Calculated properties

At the HSE06+SOC level, holes in Sr3ZnTa2O9 (P-3m1) shows a Seebeck coefficient at 600 K (doping 1e+18 per cm³) of 843 μV/K, a Seebeck coefficient at 600 K (doping 1e+19 per cm³) of 644 μV/K, a Seebeck coefficient at 600 K (doping 1e+20 per cm³) of 446 μV/K and a Seebeck coefficient at 600 K (doping 1e+21 per cm³) of 252 μV/K. At the HSE06+SOC level, holes in monoclinic LaBiO4 (C2/c, monoclinic) shows a Seebeck coefficient at 600 K (doping 1e+18 per cm³) of 830 μV/K, a Seebeck coefficient at 600 K (doping 1e+19 per cm³) of 632 μV/K, a Seebeck coefficient at 600 K (doping 1e+20 per cm³) of 434 μV/K and a Seebeck coefficient at 600 K (doping 1e+21 per cm³) of 242 μV/K. At the HSE06+SOC level, holes in hexagonal CdO (P6_3mc, hexagonal) shows a Seebeck coefficient at 600 K (doping 1e+18 per cm³) of 732 μV/K, a Seebeck coefficient at 600 K (doping 1e+19 per cm³) of 534 μV/K, a Seebeck coefficient at 600 K (doping 1e+20 per cm³) of 338 μV/K and a Seebeck coefficient at 600 K (doping 1e+21 per cm³) of 159 μV/K. At the HSE06+SOC level, conduction electrons in rhombohedral ZnGeAsP (R3m, rhombohedral) shows a Seebeck coefficient at 600 K (doping 1e+18 per cm³) of -46 μV/K, a Seebeck coefficient at 600 K (doping 1e+19 per cm³) of -99 μV/K and a Seebeck coefficient at 600 K (doping 1e+20 per cm³) of -119 μV/K. At the HSE06+SOC level, electrons in LaLuO3 (R-3c) shows a Seebeck coefficient at 600 K (doping 1e+18 per cm³) of -558 μV/K, a Seebeck coefficient at 600 K (doping 1e+19 per cm³) of -363 μV/K, a Seebeck coefficient at 600 K (doping 1e+20 per cm³) of -199 μV/K and a Seebeck coefficient at 600 K (doping 1e+21 per cm³) of -109 μV/K. At the HSE06+SOC level, holes in Ge(SeO3)2 (P21/c) (remark: The holes are so heavy that they may hop rather than move in bands, which the calculation assumes) shows a Seebeck coefficient at 600 K (doping 1e+18 per cm³) of 823 μV/K, a Seebeck coefficient at 600 K (doping 1e+19 per cm³) of 624 μV/K, a Seebeck coefficient at 600 K (doping 1e+20 per cm³) of 426 μV/K and a Seebeck coefficient at 600 K (doping 1e+21 per cm³) of 229 μV/K. According to r2SCAN+SOC, conduction electrons in hexagonal Zn4In2O7 (P6_3/mmc, hexagonal) has a Seebeck coefficient at 600 K (doping 1e+20 per cm³) of -60 μV/K. At the HSE06+SOC level, holes in rhombohedral Bi3InTe6 (R3m, rhombohedral) shows a Seebeck coefficient at 600 K (doping 1e+18 per cm³) of -31 μV/K, a Seebeck coefficient at 600 K (doping 1e+19 per cm³) of 24 μV/K and a Seebeck coefficient at 600 K (doping 1e+21 per cm³) of 80 μV/K. According to HSE06+SOC, holes in B2O3-II has a Seebeck coefficient at 600 K (doping 1e+18 per cm³) of 828 μV/K, a Seebeck coefficient at 600 K (doping 1e+19 per cm³) of 629 μV/K, a Seebeck coefficient at 600 K (doping 1e+20 per cm³) of 431 μV/K and a Seebeck coefficient at 600 K (doping 1e+21 per cm³) of 238 μV/K. According to DFT-HSE06, holes in hexagonal SmIr3B2 (P6/mmm, hexagonal) has a Seebeck coefficient at 600 K (doping 1e+18 per cm³) of -10 μV/K, a Seebeck coefficient at 600 K (doping 1e+19 per cm³) of -10 μV/K, a Seebeck coefficient at 600 K (doping 1e+20 per cm³) of -10 μV/K and a Seebeck coefficient at 600 K (doping 1e+21 per cm³) of -9 μV/K. According to r2SCAN+SOC, holes in monoclinic Bi2Ge3S6 (C2/m, monoclinic) (remark: The undoped crystal's own electrons and holes change the coefficient by 10 μV/K or more up to 10¹⁸ per cm³ at 300 K, up to 10¹⁹ at 600 K and up to 10²⁰ at 900 K, and the second set's often at heavier doping and lower temperature too. Those values, of which some even have their sign reversed, hang on the gap, and on giving electrons and holes the same relaxation time. r2SCAN usually makes a gap too narrow. HSE06 gives these bands a gap of 0.38 eV) has a Seebeck coefficient at 600 K (doping 1e+18 per cm³) of -35 μV/K. According to r2SCAN+SOC, holes in trigonal Sn2Sb2Te5 (P-3m1, trigonal) (remark: The undoped crystal's own electrons and holes change the coefficient by 10 μV/K or more up to 10¹⁹ per cm³ at 300 K, up to 10²⁰ at 600 K and up to 10²⁰ at 900 K, and the second set's often at heavier doping and lower temperature too. Those values hang on the overlap, and on giving electrons and holes the same relaxation time. r2SCAN can close a real gap) has a Seebeck coefficient at 600 K (doping 1e+21 per cm³) of 31 μV/K.